Relaxed structures from a DFT study of these cases:
- an O vacancy with added H and NH2 near the interface of SiO2 on Si(001) (model 2)
- an O vacancy near the interface of SiO2 on Si(001) (model 2)

They can include metastable forms and reference structures, such as a clean host or a free molecule. Learned potentials proposed many of the starting structures, and made any amorphous part.

A periodic cell (H9NO83Si167), relaxed in r2SCAN:
260
Lattice="12.1738 0 0 0 12.1738 0 0.0833 -0.0539 29.9199" pbc="T T T"
H 12.106 8.203 0.052
Si 9.051 6.974 0.203
Si 7.012 10.773 0.538
Si 4.096 5.274 0.662
O 7.836 7.959 0.657
Si 0.92 0.433 0.811
O 8.586 5.6 0.922
H 3.513 1.26 1.107
Si 10.045 3.034 1.086
O 3.85 6.825 1.053
Si 11.147 7.78 1.088
O 2.029 11.446 1.138
Si 4.899 1.787 1.214
Si 0.009 4.122 1.215
Si 10.894 11.669 1.254
Si 7.3 8.866 1.937
O 2.969 9.125 1.882
Si 6.13 0.079 2.21
Si 8.717 4.616 2.228
Si 1.118 2.359 2.293
Si 4.722 3.785 2.366
Si 3.524 7.675 2.411
Si 9.904 1.175 2.477
Si 12.038 6.093 2.46
Si 10.976 9.68 2.461
Si 2.496 10.589 2.452
Si 6.723 4.299 3.533
Si 5.57 8.025 3.504
Si 7.912 0.687 3.634
Si 9.014 9.214 3.618
Si 4.335 11.523 3.613
Si 2.941 3.031 3.676
Si 1.779 6.701 3.702
Si 10.256 5.484 3.818
Si 0.618 10.249 3.826
Si 11.63 1.838 3.871
Si 6.112 6.152 4.897
Si 3.659 1.19 4.975
Si 7.291 2.503 4.989
Si 2.373 4.863 5.05
Si 9.62 7.375 5.044
Si 4.919 9.739 5.014
Si 8.472 11.019 5.017
Si 0.029 12.132 5.128
Si 10.953 3.681 5.156
Si 1.202 8.456 5.166
Si 4.272 5.505 6.309
Si 1.874 0.591 6.417
Si 5.469 1.855 6.351
Si 9.093 3.06 6.426
Si 7.838 6.731 6.406
Si 11.482 7.914 6.434
Si 3.083 9.12 6.403
Si 6.684 10.385 6.405
Si 10.315 11.567 6.405
Si 0.598 4.296 6.486
Si 6.075 0.036 7.741
Si 4.863 3.685 7.718
Si 3.659 7.298 7.746
Si 9.718 1.22 7.766
Si 1.229 2.424 7.774
Si 8.481 4.899 7.767
Si 12.123 6.115 7.819
Si 7.259 8.558 7.771
Si 10.917 9.755 7.783
Si 2.462 10.948 7.774
Si 7.899 0.608 9.116
Si 11.563 1.806 9.126
Si 3.048 3.066 9.117
Si 6.668 4.276 9.128
Si 1.812 6.742 9.124
Si 5.442 7.943 9.133
Si 9.089 9.148 9.13
Si 0.601 10.362 9.116
Si 4.27 11.6 9.123
Si 10.299 5.488 9.158
Si 12.175 -0.013 10.52
Si 3.645 1.233 10.497
Si 7.266 2.414 10.47
Si 10.923 3.628 10.472
Si 2.421 4.901 10.46
Si 6.077 6.126 10.479
Si 9.703 7.343 10.493
Si 1.203 8.565 10.507
Si 4.849 9.784 10.492
Si 8.513 10.975 10.501
Si 9.093 2.985 11.818
Si 0.58 4.288 11.797
Si 4.25 5.51 11.821
Si 6.677 10.392 11.843
Si 1.838 0.598 11.884
Si 5.459 1.822 11.874
Si 7.888 6.748 11.854
Si 11.523 7.965 11.854
Si 3.021 9.215 11.867
Si 10.351 11.527 11.892
Si 8.475 4.843 13.097
Si 12.084 6.101 13.139
Si 3.654 7.362 13.142
Si 9.702 1.17 13.224
Si 1.224 2.477 13.15
Si 4.869 3.685 13.19
Si 7.333 8.622 13.218
Si 6.022 -0.019 13.262
Si 10.961 9.736 13.343
Si 2.411 10.973 13.354
Si 1.761 6.806 14.393
Si 11.584 1.842 14.481
Si 3.046 3.077 14.524
Si 6.712 4.292 14.532
Si 10.228 5.478 14.482
Si 5.489 7.985 14.499
Si 7.858 0.544 14.6
Si 9.107 9.174 14.717
Si 4.257 11.53 14.747
Si 0.59 10.372 14.785
Si 2.509 5.048 15.697
Si 10.93 3.659 15.799
Si 6.293 6.226 15.813
H 11.8 6.201 15.846
Si 7.381 2.467 15.854
Si 9.323 7.119 15.915
Si 12.137 0.168 16.027
Si 3.654 1.305 15.968
Si 1.182 8.407 16.031
Si 4.875 9.604 16.112
Si 8.482 11.012 16.154
O 7.776 6.696 16.473
Si 0.644 4.391 16.965
Si 4.19 6.065 17.044
Si 11.508 7.204 17.03
Si 5.555 2.004 17.205
Si 9.332 2.624 17.19
Si 10.086 0.302 17.253
Si 3.237 8.285 17.294
Si 1.818 0.816 17.368
Si 6.754 9.983 17.539
O 5.322 3.364 18.074
N 12.203 5.73 18.083
H 2.202 11.802 18.173
O 5.987 0.872 18.281
Si 1.5 2.888 18.507
O 11.315 8.043 18.464
O 9.145 3.416 18.653
Si 4.258 4.41 18.697
H 11.462 5.373 18.688
H 0.723 6.099 18.735
O 3.028 8.577 18.909
O 2.895 3.579 19.034
Si 6.013 11.616 19.022
O 9.917 10.165 19.134
Si 7.277 8.402 19.335
O 8.828 7.852 19.401
Si 10.482 11.658 19.395
O 6.248 7.13 19.485
Si 10.251 8.636 19.488
O 4.527 11.349 19.628
O 0.468 2.945 19.773
O 12.056 11.689 19.846
O 4.852 4.951 20.102
Si 8.9 3.218 20.248
O 7.053 11.705 20.269
O 7.9 1.981 20.491
Si 2.95 8.356 20.51
Si 5.377 6.378 20.646
H 7.06 9.207 20.56
O 9.643 0.052 20.666
O 2.325 0.038 20.791
O 1.443 7.901 20.905
O 10.98 8.656 20.928
Si 8.116 0.47 21.029
O 10.318 2.898 20.954
O 8.247 4.509 20.984
O 4.076 7.288 21.002
Si 3.651 11.283 20.979
Si 11.902 2.751 21.193
Si 0.749 12.101 21.163
O 3.223 9.754 21.256
Si 12.194 7.912 21.69
O 0.17 1.31 21.764
O 11.731 6.361 21.757
O 6.31 6.012 21.927
O 4.553 11.756 22.224
O 0.139 3.854 22.282
Si 7.332 4.802 22.306
O 0.646 10.971 22.285
H 7.93 0.369 22.479
O 6.575 3.427 22.74
Si 12.01 5.292 22.931
O 0.105 8.622 23.152
Si 12.212 10.198 23.55
O 8.229 5.238 23.588
O 1.14 5.808 23.708
Si 4.585 0.034 23.77
O 4.949 1.601 23.764
O 10.702 10.742 23.78
O 10.799 5.317 23.981
Si 6.106 2.662 24.093
O 3.125 11.928 24.409
Si 9.419 4.804 24.605
O 5.698 11.423 24.624
O 9.55 3.19 24.714
O 7.328 1.871 24.822
O 8.194 10.662 24.761
O 5.59 6.381 24.948
O 6.309 8.904 24.946
O 0.958 10.48 24.86
O 3.226 5.233 25.004
Si 9.718 11.108 25.014
O 5.491 3.772 25.082
O 9.665 0.552 25.211
Si 1.643 5.424 25.182
Si 6.716 10.415 25.345
Si 8.834 1.93 25.429
Si 4.733 5.121 25.494
Si 2.374 10.986 25.481
O 0.959 4 25.599
Si 6.039 7.625 25.876
O 3.309 9.725 25.873
O 9.205 5.472 26.068
O 1.272 6.644 26.186
O 10.293 10.195 26.216
O 2.905 2.484 26.537
O 7.378 7.264 26.705
O 0.442 1.578 26.809
Si 1.368 2.933 26.759
O 4.855 7.932 26.934
O 2.129 11.768 26.871
O 8.772 2.248 27.01
O 6.663 10.562 26.976
O 4.717 5.187 27.11
H 3.613 2.661 27.167
Si 8.272 6.042 27.265
Si 3.725 9.02 27.282
O 12.008 8.525 27.487
Si 1.083 7.454 27.581
Si 11.113 9.894 27.565
Si 0.887 0.251 27.663
O 7.294 4.834 27.748
O 11.987 11.233 27.843
O 2.417 8.319 27.922
O 5.416 2.942 28.072
O 1.137 3.714 28.138
Si 5.758 4.534 28.146
O 5.493 0.32 28.257
O 4.405 10.082 28.311
Si 5.823 10.893 28.353
O 9.268 0.172 28.488
Si 8.867 1.742 28.527
O 9.14 6.611 28.514
O 0.908 6.3 28.722
O 9.989 9.806 28.754
Si 5.851 1.7 29.035
O 1.262 0.762 29.158
O 7.446 1.849 29.283
Si 1.3 4.81 29.294
O 9.868 2.669 29.393
O 5.48 5.152 29.604
Si 9.377 11.114 29.579
O 2.871 4.746 29.746

A periodic cell (H9NO83Si167, charge +2), relaxed in r2SCAN:
260
Lattice="12.1738 0 0 0 12.1738 0 0.0833 -0.0539 29.9199" pbc="T T T"
H 12.13 8.185 0.055
Si 9.07 6.958 0.206
Si 7.033 10.756 0.531
Si 4.114 5.254 0.659
O 7.854 7.944 0.657
Si 0.938 0.415 0.809
O 8.601 5.587 0.931
H 3.53 1.238 1.114
Si 10.066 3.016 1.081
O 3.865 6.804 1.053
Si 11.166 7.762 1.085
O 2.047 11.429 1.138
Si 4.916 1.767 1.208
Si 0.029 4.104 1.208
Si 10.913 11.651 1.251
Si 7.316 8.852 1.93
O 2.985 9.104 1.885
Si 6.15 0.06 2.202
Si 8.735 4.594 2.224
Si 1.135 2.341 2.29
Si 4.739 3.764 2.363
Si 3.54 7.653 2.406
Si 2.514 10.57 2.446
Si 9.922 1.157 2.474
Si 12.054 6.072 2.456
Si 10.994 9.662 2.457
Si 6.739 4.276 3.528
Si 5.588 8.004 3.498
Si 7.929 0.667 3.626
Si 9.031 9.194 3.611
Si 4.356 11.502 3.605
Si 2.958 3.009 3.67
Si 1.794 6.678 3.696
Si 10.273 5.461 3.814
Si 0.635 10.227 3.82
Si 11.649 1.817 3.866
Si 6.128 6.13 4.889
Si 3.677 1.167 4.965
Si 7.307 2.481 4.983
Si 2.391 4.84 5.042
Si 9.636 7.355 5.034
Si 4.936 9.717 5.005
Si 8.488 10.999 5.007
Si 10.971 3.658 5.149
Si 0.047 12.11 5.12
Si 1.219 8.432 5.158
Si 5.485 1.832 6.342
Si 4.289 5.482 6.299
Si 1.894 0.565 6.407
Si 9.11 3.035 6.417
Si 7.855 6.709 6.397
Si 11.496 7.892 6.422
Si 3.099 9.095 6.391
Si 6.7 10.362 6.394
Si 10.331 11.545 6.391
Si 0.616 4.272 6.476
Si 6.09 0.011 7.729
Si 4.878 3.661 7.708
Si 3.676 7.274 7.734
Si 9.735 1.195 7.755
Si 1.247 2.399 7.76
Si 8.498 4.875 7.753
Si 12.138 6.092 7.804
Si 7.276 8.538 7.762
Si 10.931 9.734 7.768
Si 2.479 10.92 7.762
Si 7.916 0.579 9.102
Si 11.582 1.78 9.11
Si 3.061 3.037 9.105
Si 6.688 4.247 9.113
Si 10.316 5.462 9.143
Si 1.826 6.718 9.107
Si 5.459 7.92 9.122
Si 9.106 9.131 9.12
Si 0.612 10.343 9.099
Si 4.286 11.571 9.111
Si 2.432 4.876 10.441
Si 3.655 1.2 10.482
Si 7.279 2.382 10.453
Si 10.94 3.601 10.455
Si 6.092 6.097 10.458
Si 9.721 7.321 10.473
Si 1.216 8.545 10.483
Si 4.867 9.758 10.485
Si 8.532 10.954 10.498
Si 12.194 12.139 10.508
Si 5.474 1.774 11.849
Si 9.114 2.938 11.795
Si 0.596 4.249 11.783
Si 4.268 5.472 11.795
Si 7.908 6.724 11.831
Si 11.537 7.951 11.832
Si 3.025 9.201 11.845
Si 6.694 10.374 11.841
Si 1.85 0.574 11.879
Si 10.368 11.528 11.885
Si 4.875 3.633 13.15
Si 8.457 4.795 13.053
Si 12.111 6.086 13.107
Si 3.672 7.34 13.089
Si 9.721 1.158 13.244
Si 1.239 2.451 13.151
Si 7.332 8.582 13.213
Si 10.988 9.724 13.316
Si 2.437 10.953 13.349
Si 6.038 12.129 13.268
Si 1.809 6.717 14.344
Si 10.251 5.38 14.402
Si 11.606 1.843 14.503
Si 3.077 3.016 14.511
Si 6.704 4.227 14.496
Si 5.471 7.961 14.483
Si 7.868 0.536 14.61
Si 9.114 9.273 14.7
Si 0.588 10.391 14.769
Si 4.275 11.503 14.755
Si 9.124 7.087 15.542
Si 2.564 4.99 15.677
Si 6.212 6.147 15.741
Si 10.941 3.666 15.85
Si 7.394 2.455 15.867
Si 1.366 8.408 15.909
Si 3.676 1.27 15.987
Si 12.146 0.171 16.067
Si 4.926 9.586 16.116
Si 8.476 11.036 16.207
O 7.754 6.646 16.318
H 10.548 6.984 16.664
Si 0.714 4.357 16.952
Si 4.207 6.007 17.062
Si 5.577 1.968 17.221
Si 9.327 2.627 17.232
Si 10.101 0.303 17.305
Si 11.915 7.439 17.258
Si 3.332 8.245 17.308
Si 1.84 0.807 17.395
Si 6.785 9.948 17.575
O 5.315 3.299 18.122
N 0.241 5.851 18.062
O 6.059 0.817 18.249
H 2.207 11.8 18.215
O 11.451 8.335 18.488
Si 1.512 2.871 18.553
O 9.13 3.427 18.674
Si 4.284 4.376 18.74
H 11.662 5.553 18.691
H 1.025 6.054 18.693
O 2.998 8.529 18.89
O 2.886 3.603 19.073
Si 6.041 11.594 19.053
O 8.951 7.796 19.279
Si 7.38 8.35 19.329
O 9.832 10.204 19.265
O 6.326 7.107 19.499
Si 10.463 11.688 19.472
Si 10.276 8.699 19.55
O 4.54 11.364 19.625
O 0.439 2.965 19.768
O 12.045 11.665 19.874
O 4.895 4.95 20.112
Si 8.889 3.23 20.279
O 7.079 11.695 20.293
O 7.878 1.995 20.497
Si 2.965 8.344 20.511
H 7.27 9.153 20.566
O 9.645 0.118 20.728
Si 5.425 6.376 20.665
O 2.328 0.032 20.775
O 1.461 7.877 20.902
O 10.312 2.899 20.965
O 8.25 4.527 21.002
O 4.118 7.295 20.967
O 11.001 8.618 20.968
Si 3.661 11.288 20.983
Si 8.1 0.498 21.075
Si 11.894 2.748 21.21
O 3.233 9.752 21.221
Si 0.761 12.087 21.184
Si 12.231 7.884 21.735
O 0.178 1.304 21.752
O 11.761 6.339 21.767
O 6.332 6.022 21.954
O 4.56 11.749 22.223
O 0.157 3.841 22.289
Si 7.349 4.805 22.346
O 0.676 10.957 22.3
H 7.89 0.403 22.518
O 6.592 3.429 22.756
Si 12.035 5.274 22.956
O 0.151 8.612 23.175
O 8.258 5.24 23.61
Si 0.068 10.192 23.578
O 1.17 5.798 23.711
Si 4.608 0.023 23.779
O 4.975 1.588 23.755
O 10.728 10.726 23.781
O 10.82 5.306 23.992
Si 6.126 2.649 24.11
O 3.148 11.916 24.415
Si 9.445 4.789 24.629
O 5.727 11.402 24.608
O 9.57 3.174 24.711
O 7.352 1.852 24.819
O 8.22 10.646 24.753
O 6.336 8.884 24.939
O 0.986 10.478 24.879
O 3.254 5.22 25.001
O 5.621 6.358 24.952
Si 9.74 11.092 25.02
O 5.512 3.752 25.1
O 9.69 0.537 25.207
Si 1.673 5.409 25.191
Si 6.742 10.395 25.34
Si 8.858 1.913 25.433
Si 4.757 5.107 25.507
Si 2.407 10.978 25.5
O 0.983 3.984 25.59
Si 6.069 7.607 25.876
O 3.339 9.713 25.878
O 9.239 5.451 26.088
O 1.297 6.628 26.19
O 10.32 10.178 26.216
O 2.929 2.478 26.528
O 7.411 7.25 26.702
O 0.465 1.561 26.804
Si 1.39 2.916 26.752
O 4.884 7.916 26.931
O 2.163 11.76 26.887
O 8.793 2.233 27.01
O 6.684 10.547 26.969
O 4.736 5.176 27.121
H 3.631 2.635 27.169
Si 8.296 6.028 27.275
Si 3.753 9 27.285
O 12.035 8.509 27.49
Si 1.109 7.438 27.585
Si 11.14 9.877 27.567
Si 0.909 0.239 27.666
O 7.314 4.821 27.753
O 12.012 11.218 27.843
O 2.445 8.3 27.924
O 5.439 2.927 28.073
O 1.155 3.701 28.13
Si 5.78 4.519 28.151
O 5.516 0.303 28.253
O 4.432 10.062 28.316
Si 5.844 10.877 28.347
O 9.288 0.153 28.485
Si 8.887 1.723 28.526
O 9.164 6.597 28.522
O 0.933 6.286 28.728
O 10.014 9.788 28.756
Si 5.874 1.683 29.03
O 1.276 0.755 29.162
O 7.467 1.829 29.287
Si 1.322 4.792 29.287
O 9.89 2.647 29.393
O 5.505 5.131 29.613
Si 9.399 11.096 29.573
O 2.891 4.72 29.747

A periodic cell (H9NO83Si167, charge +1, net moment 1 μB), relaxed in r2SCAN:
260
Lattice="12.1738 0 0 0 12.1738 0 0.0833 -0.0539 29.9199" pbc="T T T"
H 12.123 8.186 0.052
Si 9.066 6.958 0.204
Si 7.032 10.757 0.537
Si 4.114 5.256 0.659
O 7.851 7.943 0.659
Si 0.939 0.417 0.807
O 8.599 5.584 0.923
H 3.53 1.242 1.108
Si 10.062 3.018 1.083
O 3.866 6.806 1.054
Si 11.162 7.763 1.086
O 2.046 11.43 1.138
Si 4.916 1.769 1.21
Si 0.026 4.106 1.211
Si 10.912 11.654 1.25
Si 7.315 8.852 1.935
O 2.985 9.107 1.884
Si 6.146 0.063 2.208
Si 8.732 4.598 2.225
Si 1.133 2.343 2.291
Si 4.739 3.767 2.364
Si 3.539 7.656 2.409
Si 2.512 10.572 2.45
Si 9.918 1.159 2.474
Si 12.052 6.075 2.458
Si 10.991 9.665 2.458
Si 6.737 4.282 3.533
Si 5.585 8.008 3.504
Si 7.926 0.673 3.632
Si 9.03 9.2 3.616
Si 4.351 11.506 3.611
Si 2.957 3.014 3.674
Si 1.792 6.683 3.698
Si 10.269 5.467 3.815
Si 0.633 10.231 3.822
Si 11.644 1.822 3.867
Si 6.126 6.136 4.897
Si 3.673 1.173 4.973
Si 7.303 2.488 4.991
Si 2.387 4.845 5.047
Si 9.633 7.36 5.039
Si 4.933 9.722 5.012
Si 8.486 11.006 5.014
Si 0.043 12.116 5.122
Si 10.965 3.663 5.153
Si 1.215 8.437 5.161
Si 4.284 5.487 6.307
Si 1.886 0.573 6.413
Si 5.48 1.839 6.352
Si 9.107 3.044 6.426
Si 7.853 6.717 6.405
Si 11.493 7.898 6.427
Si 3.094 9.1 6.396
Si 6.698 10.37 6.402
Si 10.329 11.554 6.399
Si 0.61 4.278 6.481
Si 6.089 0.019 7.74
Si 4.87 3.668 7.721
Si 3.67 7.28 7.742
Si 9.736 1.206 7.765
Si 1.239 2.406 7.77
Si 8.494 4.885 7.764
Si 12.133 6.098 7.811
Si 7.274 8.546 7.772
Si 10.925 9.741 7.774
Si 2.469 10.925 7.764
Si 7.92 0.587 9.112
Si 11.578 1.794 9.131
Si 3.049 3.05 9.12
Si 6.681 4.258 9.125
Si 1.819 6.727 9.116
Si 5.454 7.926 9.128
Si 9.104 9.138 9.132
Si 0.603 10.348 9.105
Si 4.275 11.578 9.11
Si 10.313 5.472 9.155
Si 3.649 1.205 10.483
Si 7.29 2.394 10.459
Si 10.94 3.62 10.48
Si 2.414 4.89 10.461
Si 6.086 6.109 10.474
Si 9.716 7.327 10.489
Si 1.199 8.55 10.494
Si 4.855 9.767 10.483
Si 8.532 10.962 10.512
Si 12.186 12.141 10.517
Si 5.479 1.778 11.835
Si 9.113 2.966 11.82
Si 0.582 4.29 11.827
Si 4.253 5.489 11.807
Si 7.902 6.731 11.848
Si 3.012 9.208 11.844
Si 6.683 10.372 11.835
Si 1.844 0.582 11.883
Si 11.528 7.952 11.857
Si 10.371 11.526 11.909
Si 4.885 3.633 13.13
Si 8.47 4.822 13.093
Si 3.631 7.352 13.106
Si 9.734 1.175 13.249
Si 1.236 2.463 13.15
Si 12.06 6.108 13.185
Si 7.328 8.596 13.209
Si 10.963 9.712 13.347
Si 6.043 12.135 13.253
Si 2.432 10.958 13.353
Si 1.775 6.766 14.405
Si 11.612 1.88 14.52
Si 3.096 3.013 14.484
Si 6.692 4.234 14.492
Si 10.181 5.473 14.512
Si 5.454 7.964 14.459
Si 7.876 0.534 14.593
Si 9.094 9.196 14.715
Si 4.288 11.507 14.745
Si 0.591 10.383 14.778
Si 2.568 4.974 15.641
Si 6.156 6.149 15.729
Si 7.412 2.453 15.842
Si 10.959 3.711 15.875
Si 9.108 7.115 15.858
Si 12.164 0.177 16.041
Si 3.699 1.276 15.976
Si 1.419 8.476 16.015
Si 4.967 9.597 16.103
Si 8.512 11.027 16.162
H 11.271 6.472 16.332
O 7.602 6.666 16.4
Si 0.789 4.29 16.968
Si 4.176 6.009 17.043
Si 5.608 1.982 17.208
Si 9.345 2.624 17.21
Si 10.113 0.315 17.254
Si 12.097 7.237 17.277
Si 3.395 8.284 17.315
Si 1.874 0.741 17.378
Si 6.811 9.983 17.543
O 5.385 3.352 18.065
N 0.674 5.783 18.136
H 2.26 11.704 18.146
O 6.043 0.868 18.3
Si 1.58 2.785 18.538
H 1.607 5.965 18.512
O 11.207 7.765 18.498
O 9.1 3.365 18.675
Si 4.31 4.366 18.71
O 3.085 8.543 18.916
O 2.962 3.512 19.047
H 0.091 5.585 18.954
O 10.155 10.101 18.963
Si 6.049 11.604 19.026
Si 7.243 8.415 19.372
Si 10.567 11.621 19.358
O 6.266 7.099 19.465
O 8.806 7.937 19.532
Si 10.275 8.6 19.506
O 4.561 11.341 19.622
O 0.527 2.932 19.773
O 12.131 11.719 19.825
O 4.883 4.93 20.107
Si 8.928 3.158 20.278
O 7.09 11.65 20.27
Si 3.006 8.343 20.527
O 7.972 1.895 20.555
H 6.906 9.204 20.578
O 9.681 12.066 20.643
Si 5.418 6.354 20.652
O 2.379 0.03 20.802
O 10.372 2.835 20.922
O 1.492 7.891 20.898
O 11.059 8.668 20.905
Si 8.18 0.369 21.05
O 8.288 4.449 21.015
O 4.12 7.267 21.015
Si 3.704 11.276 20.99
Si 11.95 2.733 21.194
Si 0.802 12.095 21.17
O 3.275 9.744 21.257
O 11.769 6.361 21.747
Si 0.074 7.906 21.699
O 0.232 1.304 21.776
O 6.364 5.994 21.917
O 4.612 11.744 22.227
O 0.162 3.858 22.263
Si 7.362 4.77 22.324
O 0.67 10.948 22.268
H 8.015 0.232 22.497
O 6.577 3.41 22.741
Si 12.032 5.289 22.93
O 0.145 8.614 23.155
O 8.246 5.209 23.608
Si 0.067 10.193 23.551
O 1.162 5.8 23.709
Si 4.622 0.017 23.78
O 4.969 1.586 23.777
O 10.729 10.73 23.772
O 10.812 5.31 23.963
Si 6.127 2.647 24.104
O 3.156 11.899 24.398
Si 9.448 4.783 24.616
O 5.734 11.411 24.634
O 9.591 3.17 24.716
O 7.362 1.858 24.809
O 8.226 10.638 24.764
O 5.605 6.366 24.942
O 6.333 8.888 24.943
O 0.985 10.479 24.855
O 3.247 5.207 24.997
Si 9.747 11.09 25.014
O 5.521 3.757 25.094
O 9.693 0.534 25.208
Si 1.666 5.407 25.184
Si 8.865 1.913 25.429
Si 6.748 10.394 25.351
Si 4.753 5.105 25.497
Si 2.404 10.972 25.483
O 0.974 3.984 25.591
Si 6.063 7.607 25.872
O 3.33 9.706 25.875
O 9.241 5.45 26.078
O 1.3 6.626 26.188
O 10.332 10.177 26.21
O 2.923 2.477 26.53
O 7.406 7.242 26.692
O 0.462 1.562 26.806
Si 1.385 2.918 26.754
O 4.884 7.917 26.934
O 2.159 11.761 26.867
O 8.792 2.231 27.007
O 6.694 10.539 26.981
O 4.736 5.175 27.113
H 3.627 2.641 27.167
Si 8.296 6.024 27.266
Si 3.75 9.001 27.283
O 12.036 8.508 27.488
Si 1.109 7.436 27.584
Si 11.143 9.877 27.565
Si 0.913 0.237 27.661
O 7.313 4.817 27.746
O 12.017 11.215 27.843
O 2.445 8.298 27.925
O 5.435 2.927 28.07
O 1.152 3.701 28.132
Si 5.778 4.519 28.145
O 5.517 0.303 28.252
O 4.428 10.067 28.311
Si 5.845 10.876 28.353
O 9.287 0.155 28.485
Si 8.886 1.725 28.525
O 9.157 6.597 28.516
O 0.931 6.285 28.726
O 10.013 9.791 28.75
Si 5.872 1.684 29.031
O 1.285 0.749 29.157
O 7.466 1.833 29.282
Si 1.32 4.792 29.29
O 9.887 2.652 29.392
O 5.501 5.135 29.605
Si 9.398 11.097 29.574
O 2.89 4.723 29.745
